Computed values

tetragonal zirconium cobalt nickel silicide ZrCoNiSi$_{2}$ in I-4m2, No. 119 was studied in PW91 (remark: doubtful: it includes the strain energy of another functional's geometry), where its ΔH$_{f}$ equals -0.77 eV/atom.
Within GGA-PBEsol, trigonal MoRu$_{2}$Co$_{3}$ intermetallic in P3m1, No. 156 is found to have a N(E) within ~0.2 eV of E$_{F}$ of 1.160 states/eV per atom, a degree of spin polarisation around E$_{F}$ of -4.66 % and a largest local magnetic moment (spin contribution) of 1.228 μ_B.
Within GGA-PBEsol, orthorhombic ordered Hf$_{0.5}$Zr$_{0.5}$O$_{2}$ in Pmmn, No. 59 (-1% (001) biaxial strain) is found to have a maximum distance from Zr to its first-shell neighbors of 2.063 Å and a strain component in the direction normal to (001) of 0.451 %.
hexagonal lithium beryllium antimonide LiBeSb in P6$_{3}$mc, No. 186 was studied in HSE06@PBE, where its theoretical bandgap equals 1.30 eV.
Within r²SCAN+SOC, orthorhombic Ag$_{11}$CuSn$_{4}$ intermetallic in Fmm2, No. 42 (+3% (010) biaxial strain) is found to have a N(E) within ~0.4 eV of E$_{F}$ of 0.257 states/eV per atom.
orthorhombic Pb$_{2}$GeSiO$_{8}$ in Cmm2, No. 35 was studied in GGA-PBEsol (remark: without LO-TO splitting), where its ω$_{max}$(Γ) equals 754 cm^-1.
Within GGA-PBEsol, monoclinic ordered Ge$_{1.5}$Si$_{1.5}$N$_{4}$ in Pm, No. 6 (+1.5% (001) biaxial strain) is found to have a theoretical bandgap of 3.05 eV.
Within GGA-PBE, rhombohedral silver copper chloride AgCuCl$_{2}$ in R-3m, No. 166 is found to have a cell volume per atom of 19.3 Å3/atom.
monoclinic Ga$_{3}$In$_{2}$P$_{2}$As$_{3}$ in Cm, No. 8 (+1% (010) biaxial strain) was studied in GGA-PBE, where its theoretical E$_{g}$^dir equals 0.416 eV.
Within GGA-PBE, trigonal GaB$_{5}$N$_{5}$P in P3m1, No. 156 ((0001) biaxial strain, ε$_{∥}$ = +2.4%, ε$_{⊥}$ = 0) is found to have a ΔE vs. the undeformed cell of 15.98 meV/atom and a half-trace of the in-plane stress tensor (compression negative) of 13.47 GPa.
hexagonal lutetium iron carbide Lu$_{3}$Fe$_{13}$C$_{2}$ in P6/mmm, No. 191 was studied in GGA-PBE, where its largest local magnetic moment (spin contribution) equals 2.340 μ_B.
cubic calcium magnesium silver nitride CaMgAgN in F-43m, No. 216 was studied in GGA-PBEsol, where its ΔH$_{f}$ equals 0.19 eV/atom.
CaRu2ZrO6 in R32 (at 10 GPa) was studied in LDA, where its total magnetic moment per atom equals 0.00 Bohr magnetons per atom.
Within r²SCAN+rVV10, tetragonal Ti$_{3}$Pd$_{5}$ intermetallic in P4/mmm, No. 123 is found to have a N(E) within ~0.2 eV of E$_{F}$ of 0.604 states/eV per atom.
Within rev-vdW-DF2, orthorhombic GaB$_{3}$N$_{2}$As$_{2}$ in Pmm2, No. 25 (remark: doubtful: the gap is so narrow that the bands may be inverted) is found to have an effective mass of electrons of 0.46 m_0.
MgCd2HgTe4 in Pm (+3.38% shear strain between [010] and [100]) was studied in HSE06@PBE, where its theoretical bandgap equals 1.32 eV.